First-principles data

Q: What does r2SCAN meta-GGA give for Hg6S5Se in P3m1 (remark: doubtful: it includes the strain energy of another functional's geometry)?
A: The formation energy from the elements is -0.25 eV per atom.

Task: estimate the DFT (PBEsol) result for CsSn in Cmcm.
Answer: formation energy from the elements -0.23 eV per atom

Q: What does MACE-MPA-0 (machine-learned potential) give for ordered Hf₀.₅Ti₂.₅CN in C2, no. 5?
A: The formation energy from the elements is -1.12 eV per atom.

Task: estimate the PBEsol+D3 result for Mg2BePAs in P3m1 (remark: doubtful: it includes the strain energy of another functional's geometry).
Answer: formation energy from the elements -0.46 eV per atom